DFT results

According to r2SCAN, ScTiCu2 (space group Fm-3m) has a bulk elastic modulus of 110 GPa.
At the r²SCAN+rVV10 level, PtAu2Br6 (space group C2/m) shows an average volume per atom of 29 A^3/atom.
At the r2SCAN level, MnFe2S4 (space group Imma) shows a net magnetic moment μ of 0.6 μB/atom.
According to PBE, Ba3Ir2O9 (space group R-3m) has a ΔEf of -1.7 eV/atom.
At the r2SCAN level, Al2O6SrTh (space group Pmma) shows a ΔEf of -3.6 eV/atom.
According to r2SCAN, Ag5Ca9Si4 (space group P4/mmm) has an average volume per atom of 28 A^3/atom.
According to r2SCAN, ordered Ba0.5Sr0.5SnN2 (space group I-4) has a theoretical density of 6.04 g/cm^3, a formation energy ΔEcp relative to the most competing phases of 58 meV/atom and a cohesive energy (E_coh) of 4.14 eV/atom.
In the lab, ClKO4 (Pnma) shows a band gap of 6.0 eV (approximate value). In the lab, ClKO4 (rhombic, Pnma) shows a density of 2.52 g/cm³ (283 K). At the PBE0 level, ClKO4 (space group I4_1/a) shows a calculated smallest direct gap of 8.52 eV, a theoretical density of 2.45 g/cm^3 and a formation energy ΔEcp relative to the most competing phases of 85 meV/atom.